Computed values

crystal & space group & system & method & remark & result \\
\hline
Rh & Fm-3m, no. 225 & in biaxial tension in (100), equal strains in the plane, free along its normal & DFT-r2SCAN & run without spin, though a magnetic state lies lower at the highest stress; past the first instability in r2SCAN & lowest Christoffel eigenvalue ρv² over all propagation directions (8% biaxial strain) 15.7 GPa \\
surface decomposition of MoO$_2$Br* to MoO$_2$* + Br* on the Si termination of Mo$_3$Si(110) & - & - & RPBE//rev-vdW-DF2 & this method puts whole depositions too far uphill & reaction energy with each species adsorbed separately -0.31 eV \\
polar orthorhombic (Pca21) HfO$_2$ with Si on 6.25% of the cation sites & - & (111) film at -1% biaxial strain, one quasi-random Hf30Si2O64 cell, uniform polarization reversal with the polar and spacer layers swapping roles & DFT-PBEsol & the same calculation in r2SCAN+rVV10 missed its lab check; another path to the same state is lower; real films switch at far lower fields & intrinsic switching field from the maximum slope of the energy path, forward 8.9 MV/cm; intrinsic coercive field from max. dE/dP along the path, backward switching 8.9 MV/cm \\
TiSi & Pnma, no. 62 & $\mathrm{N_{i}}$ defect, most stable site, N next to 4 Ti and 2 Si, N taken from NH3 with release of H2 & DFT-r2SCAN & not checked against measurements & E$_{sol}$ (no ZPE) 1.54 eV; ZPE-corrected solution energy 1.10 eV \\